As substituting for S in Mg3S2Se (Immm) (1 in 18) was studied in HSE06, where its total spin magnetic moment of the cell equals 1 μB and its highest spin moment of any atom equals 0.410 μB.

monoclinic Ba2RuO2Se2 (#12) was studied in GGA-PBEsol, where its net magnetization equals 0.29 μ_B/atom.

Within GGA-PBEsol, a tantalum-on-niobium substitution in orthorhombic TiNbWO8 (#38) (on 1 of 4 sublattice sites) is found to have a density of states within about 0.4 eV of the Fermi energy of 0.461 states/eV per atom, a spin polarization near EF of -37.01 %, a total spin magnetic moment of the cell of 3.48 μB and a highest spin moment of any atom of 0.286 μB.

Within GGA-PBEsol, hexagonal Y2Pd6Sb3 (#189) (remark: without LO-TO splitting) is found to have a highest-frequency Γ mode without LO–TO splitting of 235 cm^-1.

α-GaBr2 was studied in SevenNet-0 (machine-learned potential), where its V/N equals 36.8 Å³/atom.

Within MACE-MPA-0 (machine-learned potential), a freestanding sheet of rhombohedral Hf2PSe2 (#166) (1 ML) (remark: doubtful: it includes the strain energy of another functional's geometry) is found to have a formation energy from the elements of -1.34 eV atom⁻¹.

Within GGA-PBEsol, a magnesium-on-silver substitution in orthorhombic La4Pt3Ag (#25) (on 1 of 4 sublattice sites) is found to have a density of states within about 0.4 eV of the Fermi energy of 0.801 states/eV per atom.

Within PBE0, a silver-on-mercury substitution in beta-HgS (on 1 of 27 sublattice sites) (remark: doubtful: the run may have ended in a false, metastable or unconverged electronic or spin state) is found to have a total spin magnetic moment of the cell of 3 μB and a highest spin moment of any atom of 0.142 μB.